We ran r2SCAN on a neutral missing Cd atom in ordered Cd$_{0.5}$Zn$_{0.5}$O (Pmm2) (under +1% of biaxial strain in the (100) plane (on the ordered crystal's own axes), 32-atom cell, from the pure elements) (remark: doubtful: it includes the strain energy of another functional's geometry) and found that its energy of formation is 5.25 eV.
When KCl (001) (15.6 Å film) is calculated with r2SCAN (remark: doubtful: it includes the strain energy of another functional's geometry), the γ$_{surf}$ is 0.15 J/m2. Experimentally, it has a surface energy of 0.11 J/m² (single crystal, (001) face, 298 K, in air, cleavage).
We ran PBE on a 2D sheet of TaPtAs$_2$Br$_2$ (Pm) (1 layer) (remark: doubtful) and found that its work function φ is 4.73 eV.
We ran SCAN on L10 PtPd (under -0.5% of biaxial strain in the (001) plane) (remark: doubtful) and found that its DOS within ~0.4 eV of E$_F$ is 1.432 states/eV per atom.
We ran PBE on Sb replacing Sn in HfSnSe$_4$ (P$\bar{3}$m1) (1 in 4) (remark: doubtful: it includes the strain energy of another functional's geometry) and found that its substitution energy is 0.69 eV.
We ran SevenNet-l3i5+D3(BJ) (machine-learned potential) on a freestanding sheet of monoclinic Sb4SeSTe4 (No. 6) (1-layer) and found that its energy of cleavage is 0.39 J/m2.
When Si4GeSn3 (R3m) is calculated with PBEsol, the DOS within ~0.4 eV of E$_F$ is 0.058 states/eV per atom.
When Hf$_2$Zr$_2$Si$_3$GeO$_{16}$ (P$\bar{4}$m2) is calculated with PBE (remark: doubtful: it includes the strain energy of another functional's geometry), the ΔH$_{mix}$ relative to HfZrSi$_2$O$_8$ (I$\bar{4}$m2) and HfZrGe$_2$O$_8$ (I$\bar{4}$m2) is 4.919 meV atom⁻¹.
We ran AM05 on K2TaNbO6 (P4/mmm) and found that its calculated bandgap energy is 1.77 eV. In the lab, KTa0.5Nb0.5O3 (alloy) shows a band gap of 3.6 eV.
We ran EAM (force field) on TiNiCu (110) (I4mm) (8.7 Å film) and found that its γ$_{surf}$ is 1.62 J/m2.
We ran r2SCAN on 6R-CaSi$_2$ and found that its DOS within ~0.2 eV of E$_F$ is 0.150 states/eV per atom.
When CuPt-ordered InP$_{0.5}$As$_{0.5}$ (11$\bar{2}$0) (R3m) (4.2 Å film) is calculated with PET-MAD-S 1.6 (machine-learned potential), the γ$_{surf}$ is 0.53 J/m2.
When the (10-10) surface of Hf2ZrC3 (P-3m1) (11.4 Å film) is calculated with PBE, the work function φ is 3.84 eV.
We ran LDA on a neutral missing Sn atom (next to 2 Ge and 2 Sn) in Sn$_3$Ge$_8$C (Pm) (24-atom cell) and found that its DOS within ~0.4 eV of E$_F$ is 0.256 states/eV per atom.
We ran PBEsol on CsKAg4Cl4IBr (Pm) and found that its a-axis length is 7.438 angstrom, its unit cell dimension b is 5.681 angstrom and its lattice parameter c is 9.107 angstrom.
We ran PBEsol on Ca$_3$CdO$_4$ (110) (P4/mmm) (9.5 Å film) and found that its γ$_{surf}$ is 0.70 J/m2.